First-principles data

Calculations on Mn2Sc2SiO12 [P-1, No. 2] with DFT-HSE06 yield a calculated direct band gap of 0.98 eV. With DFT-HSE06, we obtain for La2CuGaO6 (lanthanum copper gallium oxide) [R-3, No. 148] a calculated direct band gap of 2.24 eV and a calculated fundamental gap including spin–orbit effects of 2.06 eV. With DFT-HSE06, we obtain for Tl4HfS4 [P-1] a calculated direct band gap of 2.14 eV. Calculations on Ag2HgSiS4 [Pc, No. 7] with DFT-HSE06 yield a calculated direct band gap of 2.07 eV and a calculated fundamental gap including spin–orbit effects of 2.04 eV. With HSE06+D3, we obtain for KBi(BO3)2 [R-3] a calculated direct band gap of 4.17 eV, a calculated fundamental gap including spin–orbit effects of 3.51 eV, a crystal density of 4.68 g/cc and an energy above the lowest-energy combination of other phases of 74 meV/atom. With DFT-HSE06, we obtain for P3O6N [P-62c] a calculated direct band gap of 6.27 eV. With DFT-HSE06, we obtain for Na12Nb4O15(O2) [Cm, No. 8] a calculated direct band gap of 4.72 eV, a calculated fundamental gap including spin–orbit effects of 4.71 eV, a crystal density of 3.74 g/cc and an energy above the lowest-energy combination of other phases of 38 meV/atom. Calculations on CsAgHfTe3 (cesium silver hafnium telluride) [Cmcm, No. 63] with r2SCANh yield a calculated direct band gap of 0.55 eV, a crystal density of 6.54 g/cc and an energy above the lowest-energy combination of other phases of 48 meV/atom. Calculations on MgZnSnO4 (magnesium zinc tin oxide) [I-42d, No. 122] with DFT-HSE06 yield a calculated direct band gap of 4.03 eV. With DFT-HSE06, we obtain for HgInPSe [R3m, No. 160] a calculated direct band gap of 0.64 eV and a calculated fundamental gap including spin–orbit effects of 0.54 eV. Calculations on SrSnN2 [R-3m] with DFT-HSE06 yield a calculated direct band gap of 2.22 eV and a calculated fundamental gap including spin–orbit effects of 2.22 eV. With DFT-HSE06, we obtain for PbCu2SiS4 [I-42m, No. 121] a calculated direct band gap of 2.28 eV, a calculated fundamental gap including spin–orbit effects of 1.21 eV, a crystal density of 5.06 g/cc and an energy above the lowest-energy combination of other phases of 30 meV/atom. When PbCu2SiS4 (α, trigonal) is measured, the band gap is 1.69 eV and the density is 5.0664 g/cm³ (calculated from X-ray cell).